Computed values

r²SCAN gives BaSrCa2Ag4 (R-3m, no. 166) a plasma energy ħω_p of 4.09 eV, an rms Fermi velocity ⟨v_F²⟩^(1/2) of 4.84 ×10⁵ m/s, a ρλ of 15.4 ×10⁻¹⁶ Ω m², a minimum plasma energy ħω_p of 3.97 eV, a largest intraband plasma frequency of 4.14 eV and a best-axis ρλ of 14.9 ×10⁻¹⁶ Ω m².